Calculated properties

We ran r²SCAN on AuZnAl (F-43m) and found that its crystal density is 8.85 g/cc, its E_hull (compound itself excluded from the hull) is 36 meV/atom, its atomization energy per atom is 3.14 eV atom⁻¹ and its DOS(E_F) is 0.33 per eV per atom.
When Rh3Si4 (Pnma) is calculated with r²SCAN, the crystal density is 7.04 g/cc, the E_hull (compound itself excluded from the hull) is -3 meV/atom, the atomization energy per atom is 5.74 eV atom⁻¹ and the DOS(E_F) is 0.12 per eV per atom. Experiment gives it a density of 7.075 g/cm³ (orthorhombic, X-ray density).